Simulation summary

When triclinic MgCdZnSe<sub>3</sub> [P1] is calculated with PBEsol (remark: without LO-TO splitting), the top zone-centre optical mode is 288 1/cm. When kotulskite (PdTe) [P63/mmc] (+1.2% biaxial strain in the (10-10) plane) is calculated with r2SCAN (remark: without LO-TO splitting), the top zone-centre optical mode is 156 1/cm. We ran r2SCAN+rVV10 on monoclinic PtMnS<sub>4</sub> [P2/m] (remark: not the ground state; without LO-TO splitting) and found that its top zone-centre optical mode is 359 1/cm. We ran PBEsol on hexagonal Y<sub>2</sub>AuZnSi<sub>2</sub> [P-6m2] (remark: without LO-TO splitting) and found that its top zone-centre optical mode is 354 1/cm.